Simulation summary

## PbSbO2Cl in Cmcm
r2SCAN results
ω_LO,max: 603 cm⁻¹

## Cr5 O16 P4 in #2
r2SCAN+U and HSE06 results
ω_LO,max: 1251 cm⁻¹

## Ga2TeSe2 in I41md
r2SCAN and r2SCAN+rVV10 results
ω_LO,max: 295 cm⁻¹

## Mg2 Mo1 N4 Zn1 in #121
r2SCAN results
ω_LO,max: 835 cm⁻¹

## monoclinic Li₂Fe(SO₄)₂
r2SCAN+U and HSE06 results
ω_LO,max: 1249 cm⁻¹

## In1 Sc1 Se3 in #36
r2SCAN and r2SCAN+rVV10 results
ω_LO,max: 288 cm⁻¹

## Na5MnO4 in Pmn21
r2SCAN+U and HSE06 results
ω_LO,max: 634 cm⁻¹

## C₈H₁₆Au₂N₈Zn in #12
r2SCAN and r2SCAN+rVV10 results
ω_LO,max: 3515 cm⁻¹

## C6 K2 N6 Pt1 in #162
r2SCAN results
ω_LO,max: 2247 cm⁻¹

## Ni1 O4 Sn1 Zn1 in #74
r2SCAN+U and PBEsol+U results
ω_LO,max: 667 cm⁻¹

## Co1 F6 Rb2 in #225
r2SCAN+U and HSE06 results
ω_LO,max: 672 cm⁻¹

## CuS2O6F2 in P-1
r2SCAN+rVV10 and HSE06 results
ω_LO,max: 1371 cm⁻¹